DFT results

Calculations on the gas-phase reaction [Sc(SiMe3)3]2 → 2 Sc(SiMe3)3 with a collision-limit estimate on PBE0-D3(BJ) (remark: not checked against measurements) yield a log10 of an upper bound on the high-pressure rate constant in s⁻¹ (200 °C) of -17.7, a log10 of an upper bound on the high-pressure rate constant in s⁻¹ (300 °C) of -10.7 and a log10 of an upper bound on the high-pressure rate constant in s⁻¹ (400 °C) of -5.9.
With a collision-limit estimate on CCSD(T)//PBE0-D3(BJ), we obtain for the gas-phase reaction AlF3(thf) → AlF3 + THF (thf: tetrahydrofuran) (remark: not checked against measurements) a log10 of an upper bound on the high-pressure rate constant in s⁻¹ (200 °C) of -0.1, a log10 of an upper bound on the high-pressure rate constant in s⁻¹ (300 °C) of 3.0 and a log10 of an upper bound on the high-pressure rate constant in s⁻¹ (400 °C) of 5.2.
Calculations on the gas-phase reaction WF5(OiPr) → WF5 + OiPr with a collision-limit estimate on ωB97M-V//PBE0-D3(BJ) (remark: not checked against measurements; unsure, as CCSD(T) disagrees) yield a log10 of an upper bound on the high-pressure rate constant in s⁻¹ (200 °C) of -21.1, a log10 of an upper bound on the high-pressure rate constant in s⁻¹ (300 °C) of -13.9 and a log10 of an upper bound on the high-pressure rate constant in s⁻¹ (400 °C) of -8.8.
Calculations on the gas-phase reaction W(vinyl)F5 → WF5 + vinyl with a collision-limit estimate on PBE0-D3(BJ) (remark: not checked against measurements) yield a log10 of an upper bound on the high-pressure rate constant in s⁻¹ (200 °C) of -5.7, a log10 of an upper bound on the high-pressure rate constant in s⁻¹ (300 °C) of -1.3 and a log10 of an upper bound on the high-pressure rate constant in s⁻¹ (400 °C) of 1.8.
With a collision-limit estimate on ωB97M-V//PBE0-D3(BJ), we obtain for the gas-phase reaction TaCl3(NH2)2 → TaCl2(NH2)2 + Cl (remark: not checked against measurements) a log10 of an upper bound on the high-pressure rate constant in s⁻¹ (200 °C) of -25.2, a log10 of an upper bound on the high-pressure rate constant in s⁻¹ (300 °C) of -17.8 and a log10 of an upper bound on the high-pressure rate constant in s⁻¹ (400 °C) of -12.6.
Calculations on the gas-phase reaction LaBr3 → LaBr2 + Br with a collision-limit estimate on ωB97M-V//PBE0-D3(BJ) (remark: not checked against measurements) yield a log10 of an upper bound on the high-pressure rate constant in s⁻¹ (200 °C) of -33.4, a log10 of an upper bound on the high-pressure rate constant in s⁻¹ (300 °C) of -24.6 and a log10 of an upper bound on the high-pressure rate constant in s⁻¹ (400 °C) of -18.4.
With a collision-limit estimate on CCSD(T)//PBE0-D3(BJ), we obtain for the gas-phase reaction GeHMe3 → GeHMe2 + Me (remark: not checked against measurements) a log10 of an upper bound on the high-pressure rate constant in s⁻¹ (200 °C) of -18.2, a log10 of an upper bound on the high-pressure rate constant in s⁻¹ (300 °C) of -11.8 and a log10 of an upper bound on the high-pressure rate constant in s⁻¹ (400 °C) of -7.2.
With a collision-limit estimate on ωB97M(2)//PBE0-D3(BJ), we obtain for the gas-phase reaction LaCp3(CO) → LaCp3 + CO (remark: not checked against measurements; at the collision or kT/h limit) a log10 of an upper bound on the high-pressure rate constant in s⁻¹ (300 °C) of 13.1.